First-principles data

AlScBa2O5 in No. 74 | DFT (PBEsol) | elastic-constant Debye temperature T_D: 478.7 K
RhNi3 in No. 221 | DFT (PBEsol) | elastic-constant Debye temperature T_D: 475.9 K
Sn4AsBr5 in No. 12 | PET-OMat-S (machine-learned potential) | elastic-constant Debye temperature T_D: 112.7 K
Y4Hf3ZrBi4 in C2/m | DFT (PBEsol) | elastic-constant Debye temperature T_D: 229.9 K
Ga2NiSe4 in No. 121 | PET-OMat-S (machine-learned potential) | elastic-constant Debye temperature T_D: 197.3 K
GaMoSb in No. 107 | DFT (PBEsol) | elastic-constant Debye temperature T_D: 451.7 K
SrZrRh2 in P4/mmm | DFT (PBEsol) | elastic-constant Debye temperature T_D: 271.9 K
Na3LiTe2 in P-4m2 | DFT (PBEsol) | elastic-constant Debye temperature T_D: 202.0 K
BaSrAl4O8 in P1 | DFT (r2SCAN) | elastic-constant Debye temperature T_D: 464.7 K
Li5NaBr2I4 in No. 65 | DFT (PBEsol) | elastic-constant Debye temperature T_D: 210.6 K
In2B2N2SbAs in Cm | DFT (PBEsol) | elastic-constant Debye temperature T_D: 386.2 K
B5P4Sb in No. 44 | PET-OMAD-S (machine-learned potential) | elastic-constant Debye temperature T_D: 756.6 K
PtMo5 in No. 65 | DFT (r2SCAN) | elastic-constant Debye temperature T_D: 345.8 K
Ta2YScO8 in No. 3 | hybrid DFT (HSE06) | elastic-constant Debye temperature T_D: 435.5 K
Lu4PAsBiSb in No. 10 | hybrid DFT (HSE06) | elastic-constant Debye temperature T_D: 260.9 K
Sn4Sr4As3P in No. 8 | MACE-MPA-0 (machine-learned potential) | elastic-constant Debye temperature T_D: 191.8 K
Zn2HgCd5Te8 in No. 156 | DFT (PBEsol) | elastic-constant Debye temperature T_D: 164.8 K
SrBaRb2Sb2 in No. 115 | DFT (PBEsol) | elastic-constant Debye temperature T_D: 138.7 K
Lu2Tl2SSe3 in P3m1 | DFT (PBEsol) | elastic-constant Debye temperature T_D: 202.0 K
BeZnGe2N4 in I-4 | DFT (PBEsol) | elastic-constant Debye temperature T_D: 698.9 K
MgNaTeI in No. 156 | DFT (PBEsol) | elastic-constant Debye temperature T_D: 160.9 K
MgCaSrAsSb in No. 36 | DFT (PBEsol) | elastic-constant Debye temperature T_D: 266.2 K
Al2Sc3N5 in No. 71 | DFT (PBEsol) | elastic-constant Debye temperature T_D: 938.7 K | directionally averaged hole effective mass (harmonic mean): 0.411 mₑ
HfNb5 in Cmmm | hybrid DFT (HSE06) | elastic-constant Debye temperature T_D: 216.5 K
CsRbTe in No. 129 | DFT (PBEsol) | elastic-constant Debye temperature T_D: 101.9 K
IrSbAs in P21/c | DFT (r2SCAN) | elastic-constant Debye temperature T_D: 366.2 K
TaSi2C3 in No. 44 | DFT (PBEsol) | elastic-constant Debye temperature T_D: 543.8 K
Mg2Zn2SeTe3 in P-4m2 | DFT-LDA | elastic-constant Debye temperature T_D: 209.2 K
YBO2S in No. 36 | DFT (PBEsol) | elastic-constant Debye temperature T_D: 317.4 K
Ag2CaSe2 in No. 164 | DFT (PBEsol) | elastic-constant Debye temperature T_D: 235.1 K
HgV2O6 in C2/m | DFT (PBEsol) | elastic-constant Debye temperature T_D: 279.0 K
GaMnV in No. 107 | hybrid DFT (HSE06) | elastic-constant Debye temperature T_D: 548.3 K